[PBE0-D3(BJ) on r2SCAN+rVV10 geometries] amorphous SnO2, reaction Sn-O + H2O → Sn-OH + H-O of one molecule with one Sn-O bond, at one 2.05 Å bond picked as typical, with the attacked Sn bonded to 6 O, and the leaving O to 3 Sn at angles of 102° and 130° to the bond (remark: not checked against measurements; a learned potential made the glass; other bonds change too; the search is unsure in glasses with a metal; includes a lasting rearrangement of the glass): ΔE(free molecule + empty glass → pre-reaction complex) = 1.19 eV
[r2SCAN on r2SCAN+rVV10 geometries] Si40C44H60 model of a-SiC:H at 42 at% H, reaction Si-CH3 + HBr → Si-Br + CH4 of one molecule with one Si-CH3 bond, at one 1.86 Å bond picked as typical, with the attacked Si bonded to 4 C, and the leaving C to 3 H and 1 Si at angles of 107°, 113° and 114° to the bond (remark: not checked against measurements; the glass is a bond-switching model): ΔE(free molecule + empty glass → pre-reaction complex) = 0.43 eV
[r2SCAN+rVV10] Si32C16O48H32 supercell representing OSG (SiCOH) with one CH2 bridge per three oxygen bridges, reaction Si-C + CH3OH → Si-OCH3 + H-C of one molecule with one Si-C bond, at one 1.88 Å bond picked as typical, with the attacked Si bonded to 2 O and 2 C, and the leaving C to 2 H and 2 Si at angles of 107°, 108° and 118° to the bond (remark: not checked against measurements; the glass is a bond-switching model): ΔE(free molecule + empty glass → pre-reaction complex) = -0.62 eV
[PBE0-D3(BJ) on r2SCAN+rVV10 geometries] vitreous InGaZnO4, reaction Zn-O + H2 → Zn-H + H-O of one molecule with one Zn-O bond, at one 1.99 Å bond picked as typical, with the attacked Zn bonded to 4 O, and the leaving O to 3 Zn and 1 In at angles of 107°, 108° and 126° to the bond (remark: not checked against measurements; a learned potential made the glass; the search is unsure in glasses with a metal): ΔE(free molecule + empty glass → pre-reaction complex) = 0.76 eV
[rev-vdW-DF2 on r2SCAN+rVV10 geometries] non-crystalline SiOCN with 11 atom % H (represented by Si40O40N18C10H14), reaction Si-O + HBr → Si-Br + H-O of one molecule with one Si-O bond, at one 1.61 Å bond picked as typical, with the attacked Si bonded to 2 O, 1 N and 1 C, and the leaving O to 2 Si at an angle of 152° to the bond (remark: not checked against measurements; the glass is a bond-switching model): ΔE(free molecule + empty glass → pre-reaction complex) = -0.51 eV
[PBE0-D3(BJ) on r2SCAN+rVV10 geometries] methylated silica glass (SiCOH) with three Si atoms per methyl group (simulation cell Si30C10O55H30), reaction Si-O + H2S → Si-SH + H-O of one molecule with one Si-O bond, at one 1.6 Å bond picked as typical, with the attacked Si bonded to 4 O, and the leaving O to 2 Si at an angle of 145° to the bond (remark: not checked against measurements; the glass is a bond-switching model): ΔE(free molecule + empty glass → pre-reaction complex) = -0.35 eV
[PBE0-D3(BJ) on r2SCAN+rVV10 geometries] vitreous GeS2, reaction Ge-S + NH3 → Ge-NH2 + H-S of one molecule with one Ge-S bond, at one 2.23 Å bond picked as typical, with the attacked Ge bonded to 4 S, and the leaving S to 2 Ge at an angle of 109° to the bond (remark: not checked against measurements; a learned potential made the glass): ΔE(free molecule + empty glass → pre-reaction complex) = 0.11 eV
[rev-vdW-DF2 on r2SCAN+rVV10 geometries] a-SiO2 after densification, reaction Si-O + HCl → Si-Cl + H-O of one molecule with one Si-O bond, at one 1.63 Å bond picked as typical, with the attacked Si bonded to 4 O, and the leaving O to 2 Si at an angle of 124° to the bond (remark: not checked against measurements; the glass is a bond-switching model): ΔE(free molecule + empty glass → pre-reaction complex) = 1.33 eV
[rev-vdW-DF2 on r2SCAN+rVV10 geometries] amorphous GeSe, reaction Ge-Se + H2O → Ge-OH + H-Se of one molecule with one Ge-Se bond, at one 2.52 Å bond picked for a low transition state, with the attacked Ge bonded to 3 Se, and the leaving Se to 2 Ge at an angle of 89° to the bond (remark: not checked against measurements; a learned potential made the glass): ΔE(free molecule + empty glass → pre-reaction complex) = -0.35 eV
[rev-vdW-DF2 on r2SCAN+rVV10 geometries] vitreous TiSi2O6, reaction Si-O + H2O → Si-OH + H-O of one molecule with one Si-O bond, at one 1.61 Å bond picked as typical, with the attacked Si bonded to 4 O, and the leaving O to 2 Si at an angle of 134° to the bond (remark: not checked against measurements; a learned potential made the glass; other bonds change too; the search is unsure in glasses with a metal; counted from a lower form of the glass): ΔE(free molecule + empty glass → pre-reaction complex) = -0.73 eV